PBEsol on HSE06 geometries predicts that Re on Si's site in 4H-SiC [P63mc] (4H polytype, charge +1, spin 1, on the quasi-cubic site of Si, about C3v symmetry, nucleus: C with 4 Si at 1.88 Å, 4.82 Å from the atom with the most spin, mean of 3 alike) has an isotropic ¹³C hyperfine coupling a of 1.71 MHz, an axial ¹³C hyperfine coupling b (A∥ = a + 2b) of 0.47 MHz and a net spin on the atom (in its Voronoi cell) of 0.007 electrons.

DD-PBE0 on HSE06 geometries gives substitutional S adjacent to substitutional Mg in carbon (C) [Fd3̄m] (charge -1, spin 1/2, about Cs symmetry, nucleus: C with 3 C at 1.47 to 1.52 Å and 1 Mg at 1.80 Å, 2.61 Å from the atom with the most spin) (remark: this charge is never the stable one; probably depends on the cell's size) an isotropic ¹³C hyperfine coupling a of 23.9 MHz, an axial ¹³C hyperfine coupling b (A∥ = a + 2b) of 2.20 MHz and a net spin on the atom (in its Voronoi cell) of 0.027 electrons.